Calculated properties

Task: estimate the r2SCAN+rVV10 result for rhombohedral graphite (C) ((0001)-plane biaxial strain: +2%).
Answer: lowest ω_opt(Γ) (< 0 if imaginary) 875.2 cm^-1